According to r2SCAN, MoCr2C2 [Pnma] has a volume per atom of 9.6 A^3/atom. At the r2SCAN level, the (001) surface of La15Pt44B16 [P4/mmm] shows a surface energy of 1.23 J/m^2. According to r2SCAN+rVV10, Si4B2O11 [P-1, no. 2] has a net magnetization of 0.00 μB/atom. According to r2SCAN+DMFT at 600 K with a fixed double counting, paramagnetic, Fe2IrAl2 [I4/mmm] (double counting: fixed, kelvin: 600) has a calculated paramagnetic-phase band gap from dynamical mean-field theory of 0.0 eV, a largest screened local moment along one axis from paramagnetic DMFT of 1.22 μB and a maximum instantaneous local moment along a single axis (DMFT) of 2.04 μB. At the r2SCAN+rVV10 level, CsPd2AlGe [I4/mmm] shows a formation energy from the elements of -0.55 eV/atom. At the r2SCAN level, Ac3Si6N11 [Pmmn, no. 59] shows an elastic shear modulus of 107 GPa and a modulus of elasticity of 265 GPa. According to HSE06, ordered Ba0.2Sr0.8Te [C2/m, no. 12] has a volume per atom of 38.7 A^3/atom. At the r2SCAN+rVV10 level, ordered Rb0.5Li0.5BaHgSeSF [C2/m, no. 12] shows a calculated band gap of 1.38 eV. According to r2SCAN+rVV10, Cs2(SH)(SeH) [P4/m, no. 83] has a STH binding energy of 0.53 eV and an energy of the self-trapped hole level above the valence band maximum of 1.91 eV. According to an optimally tuned hybrid with spin-orbit coupling, CaMgTeSe [P2_1/m, no. 11] has a calculated band gap of 2.88 eV. At the r2SCAN+rVV10 level, the Li3I2Br(3 1 0) surface [Cmc2_1, no. 36] shows a surface energy of 0.23 J/m^2. According to r2SCAN, Zr8Ru2N5 [P-3m1, no. 164] has a formation energy from the elements of -1.33 eV/atom. According to r2SCAN+rVV10, Mo15Sn2Bi2 [P4/mmm, no. 123] has a net magnetization of 0.00 μB/atom. According to r2SCAN, ZrOs2Si2 [Pbca, no. 61] has a bulk modulus B0 of 228 GPa. At the r2SCAN level, CuZr2N3 [R-3m] shows a formation energy from the elements of -1.37 eV/atom. At the r2SCAN level, Na4Sn2Si3O12 [R-3c, no. 167] shows a density of 3.88 g/cm³, a decomposition energy (negative if stable) of 5 meV atom⁻¹ and an E_coh of 5.25 eV/atom. At the r2SCAN level, MgAl2C2 [P3m1, no. 156] shows a density of 2.77 g/cm³ and an E_coh of 4.78 eV/atom. According to r2SCAN, Al2W3N6 [P6_3/mcm, no. 193] has a volume per atom of 9.7 A^3/atom. At the r2SCAN level, WB [I4_1/amd, no. 141] shows a formation energy from the elements of 0.83 eV/atom. Experiment gives WB (α, tetragonal Bg α-MoB-type, I41/amd) a formation enthalpy of -63 kJ/mol (298 K). According to r2SCAN+rVV10, Cu2MgGeSe4 [I-42m, no. 121] has an elastic shear modulus of 24 GPa and a modulus of elasticity of 65 GPa. At the r2SCAN level, Ti2PdBi [I4/mmm, no. 139] shows a formation energy from the elements of -0.18 eV/atom. At the r2SCAN level, Cs3Sc2H9 [R-3c, no. 167] shows a formation energy from the elements of -0.39 eV/atom. At the r2SCAN level, the Tl8Ge5O14(10-14) surface [R-3c, no. 167] shows a surface energy of 0.27 J/m^2. At the r2SCAN+rVV10 level, the (001) surface of CsScO2 [P4/nmm] shows a valence band maximum below the vacuum level of 3.08 eV.